With r²SCAN on HSE06 geometries, we obtain for C on O's site next to S on O's site in monoclinic HfO2 (space group P21/c) (charge -1, spin 1/2, on the O site with 4 Hf at a mean 2.20 Å and the O site with 3 Hf at a mean 2.08 Å, about C1 symmetry, nucleus: S with 4 Hf at 2.37 to 3.02 Å, 1 C at 2.39 Å and 1 O at 2.70 Å, part of the defect, 2.39 Å from the atom with the most spin) (remark: this charge is never the stable one; the isotropic part lacks core polarization) an A_iso(³³S) of 63.8 MHz and a b(³³S) [A∥ = a + 2b] of 19.2 MHz.